First-principles data

With DFT (PBEsol), we obtain for Zn3Cd [Imm2] (remark: doubtful: the cell and its end members may not have kept one structure) an alloy formation energy referenced to the P63/mmc phases of zinc and cadmium of 76.12 meV per atom.